Computed values

We ran DFT (r2SCAN) on tetragonal Sr3Os2Tc2O12 (P-4) and found that its mean atomic volume is 12.6 Å³ per atom.